Task: estimate the r²SCAN result for interstitial N at the coincidence interface of Si-terminated CoSi2(111) with Ti(0001) (one solute atom per 0.86 nm², matched at 7:12 surface cells, rotated by 10.9°, Ti strained by -2.2% and -2.2%) (remark: not checked against measurements; an idealized interface, with no sites tried inside the Ti; the partner has distorted; the fracture surfaces are metastable; the host has moments that may be an artifact; the interface was relaxed in a higher electronic state; the conductor would break within itself first).
Answer: free-surface segregation energy (interstitial, bulk CoSi₂ reference, solute on the CoSi₂ fracture face, negative = binding) -1.20 eV